| Compound | Space group | System | Theory | Remark | CBM effective mass [m0] |
|---|---|---|---|---|---|
| Hg₃S₂Se | C2 | - | PBE+D3(BJ) | doubtful | 0.82 |
| Sc3Al2BN6 | P3m1 | - | DFT (r2SCAN) | - | 0.72 |
| AlInC₃N₆ | R3c | - | DFT-LDA | - | 0.95 |
| Hf₂N₂S | P6₃/mmc | - | r2SCAN+rVV10 | - | 0.44 |
| ordered Mg₀.₅Zn₀.₅O | R3m | +2.4% equibiaxial strain in (0001), other strain components zero | DFT-LDA | - | 0.24 |
| ScBa2NbO6 | P4/mmm | - | DFT (PBE) | doubtful | 0.45 |
| cubic cesium lead bromide | - | ε_[110] = -3%, uniaxial | LAK | doubtful: the result may have an error that comes from the set-up or the analysis | 0.26 |
| Cd₃F₂Br₄ | I4/mmm | - | DFT (PBEsol) | - | 0.26 |
| ordered CuIn₀.₅Ga₀.₅O₂ | P2/m | - | DFT (PBEsol) | - | 0.49 |
| KMgSb | P4/nmm | -3% biaxial strain in the (001) plane | rSCAN | - | 0.18 |
| BaCaTi2O6 | P4mm | - | DFT (PBE) | doubtful | 0.70 |
| Al2NP | Cm | - | DFT (r2SCAN) | - | 0.31 |
| Li6CdO4 | P42/nmc | on the lattice of Li6ZnO4 | PBEsol+U | - | 0.54 |
| baddeleyite-type NbNO | P21/c | +3% biaxial strain in the (001) plane, other dimensions held | r2SCAN+rVV10 | doubtful | 1.36 |
| MgCdZnS₃ | P3m1 | - | PW91 | - | 0.25 |
| Ge₂As₂Te₅ | P3̄m1 | ε_[112̄0] = +2%, uniaxial | rev-vdW-DF2 | doubtful: the gap is so narrow that the bands may be inverted | 0.07 |